Calculations on Co_1 on Ru(10$\bar{1}$0) with DFT-PBEsol yield a nearest Ru neighbor distance in the transition-state geometry of the most favorable hop of 2.21 Å, an adatom height at the transition state of the easiest hop, relative to the clean surface's outermost atom of 1.40 Å, an atoms-in-molecules (AIM) charge at the saddle point of the minimum-barrier hop of 0.14 e and an abs(μ$_{spin}$) on the adatom (Hirshfeld, easiest-hop saddle) of 1.75 Bohr magnetons. With DFT-PBEsol, we obtain for a single Mo adatom on a 1-ML pseudomorphic Ru overlayer on W(110) (remark: the clean slab's structure differs between functionals; the added element's arrangement is assumed) a nearest Ru neighbor distance in the transition-state geometry of the most favorable hop of 2.35 Å, an adatom height at the transition state of the easiest hop, relative to the clean surface's outermost atom of 1.07 Å, an atoms-in-molecules (AIM) charge at the saddle point of the minimum-barrier hop of 0.42 e and an abs(μ$_{spin}$) on the adatom (Hirshfeld, easiest-hop saddle) of 0.00 Bohr magnetons. Calculations on a single Hf adatom on bare RuAl(110) with rev-vdW-DF2 yield a nearest Ru neighbor distance in the transition-state geometry of the most favorable hop of 2.30 Å, an adatom height at the transition state of the easiest hop, relative to the clean surface's outermost atom of 1.91 Å, an atoms-in-molecules (AIM) charge at the saddle point of the minimum-barrier hop of 0.73 e and an abs(μ$_{spin}$) on the adatom (Hirshfeld, easiest-hop saddle) of 0.00 Bohr magnetons.